DFT results

When Lu2NNaO2 (P-3m1) is calculated with r2SCAN, the formation enthalpy is -2.73 eV per atom. We ran r2SCAN on ScNiGeH (P4/nmm) and found that its formation enthalpy is -0.66 eV per atom. When LiCaMgSiN3 (C2/m) is calculated with r2SCAN, the formation enthalpy is -1.20 eV per atom. We ran PBE on Na3SbTe4 (P-43m) and found that its formation enthalpy is -0.49 eV per atom. We ran r2SCAN+rVV10 on AgTaCl7 (P-1) and found that its formation enthalpy is -1.28 eV per atom. When Cr2MoSi6 (C222) is calculated with r2SCAN, the formation enthalpy is -0.29 eV per atom. We ran r2SCAN on Li5MnN4 (P-42m) and found that its formation enthalpy is -0.49 eV per atom. When Li2MgSe4Si (Pmn21) is calculated with r2SCAN+rVV10, the formation enthalpy is -1.12 eV per atom. We ran rev-vdW-DF2 on HMoO3 (Cmc21) and found that its formation enthalpy is -1.64 eV per atom. We ran HSE06 on Li7NO2 (R3m) and found that its formation enthalpy is -1.18 eV per atom. When Al2MgSbSe4 (P-3m1) is calculated with r2SCAN+rVV10, the formation enthalpy is -0.97 eV per atom. When Al3O6V (R-3) is calculated with PBE, the formation enthalpy is -2.78 eV per atom.